DFT results

| crystal | space group | method | bulk elastic modulus [GPa] |
|---|---|---|---|
| hexagonal B3 Ni4 Ta4 | P$\bar{6}$m2 | DFT-r2SCAN | 256 |